DFT results

| Compound | Space group | Method | Remark | Result | experiment |
|---|---|---|---|---|---|
| tetragonal PtTiF7 | I4/mmm | r2SCAN+rVV10 | - | maximum local magnetic moment 0.40 μB; μ_0M_s 0.00 T; energy of the lowest non-ferromagnetic order relative to the ferromagnetic state -11 meV per magnetic atom | - |
| VCr2CoAs3 | C2/m | r2SCAN+rVV10 | the magnetic order is undecided | maximum local magnetic moment 3.08 μB; μ_0M_s 0.00 T; Fermi-level spin polarization magnitude 0.00 %; energy of the lowest non-ferromagnetic order relative to the ferromagnetic state -25 meV per magnetic atom | - |
| FeTaO4 | I41md | r2SCAN+U | - | maximum local magnetic moment 4.00 μB; μ_0M_s 0.00 T; energy of the lowest non-ferromagnetic order relative to the ferromagnetic state -86 meV per magnetic atom | FeTaO4 (P42/mnm): ordered moment 2.96 μB (for Fe, 77 K) |
| triclinic Ti2VTeSe4 | P-1 | r2SCAN+rVV10 | - | maximum local magnetic moment 2.31 μB; μ_0M_s 0.00 T; Fermi-level spin polarization magnitude 9 %; energy of the lowest non-ferromagnetic order relative to the ferromagnetic state -84 meV per magnetic atom | - |